Hf4Ni3PbO12 (Pm, no. 6) | DFT-r2SCAN | calculated band gap on the k-point mesh, which may exceed the true gap (0 if below 0.1 eV): 1.65 eV
FeB2O4 (C2/c, no. 15) | DFT-r2SCAN | calculated band gap on the k-point mesh, which may exceed the true gap (0 if below 0.1 eV): 0.47 eV
Mn3W3B (Fd-3m, no. 227) | DFT-PBE | calculated band gap on the k-point mesh, which may exceed the true gap (0 if below 0.1 eV): 0.00 eV
V2Sc3Si3 (P6_3/mcm, no. 193) | DFT-PBE | calculated band gap on the k-point mesh, which may exceed the true gap (0 if below 0.1 eV): 0.00 eV
Ni2Fe7Ca4O17 (P1, no. 1) | DFT-r2SCAN | calculated band gap on the k-point mesh, which may exceed the true gap (0 if below 0.1 eV): 0.00 eV
MnAs2PO9 (C2/c, no. 15) | PBE+U | calculated band gap on the k-point mesh, which may exceed the true gap (0 if below 0.1 eV): 1.48 eV
V2Cr2O5F7 (C2) | PBE+U | calculated band gap on the k-point mesh, which may exceed the true gap (0 if below 0.1 eV): 0.94 eV
CaCo2Si2O8 (P1) | DFT-r2SCAN | calculated band gap on the k-point mesh, which may exceed the true gap (0 if below 0.1 eV): 0.59 eV
CoCr6Ca4O16 (I-4m2, no. 119) | PBE+U | calculated band gap on the k-point mesh, which may exceed the true gap (0 if below 0.1 eV): 0.65 eV
MgCrFeO4 (C2/c) | PBE+U | calculated band gap on the k-point mesh, which may exceed the true gap (0 if below 0.1 eV): 2.53 eV
Ni2YK3O6 (Pnnm, no. 58) | DFT-r2SCAN | calculated band gap on the k-point mesh, which may exceed the true gap (0 if below 0.1 eV): 0.65 eV
CrAsP3 (C2/c, no. 15) | DFT-PBE | calculated band gap on the k-point mesh, which may exceed the true gap (0 if below 0.1 eV): 0.00 eV
CrTaO3F2 (Cmcm) | DFT-r2SCAN | calculated band gap on the k-point mesh, which may exceed the true gap (0 if below 0.1 eV): 1.17 eV
VTlAg2F7 (Imma, no. 74) | PBE+U | calculated band gap on the k-point mesh, which may exceed the true gap (0 if below 0.1 eV): 0.00 eV
FeMn2Ag3O6 (P-3m1, no. 164) | DFT-r2SCAN | calculated band gap on the k-point mesh, which may exceed the true gap (0 if below 0.1 eV): 0.00 eV
AlFeDy2 (P6_3cm, no. 185) | DFT-PBE (remark: 4f levels left out) | calculated band gap on the k-point mesh, which may exceed the true gap (0 if below 0.1 eV): 0.00 eV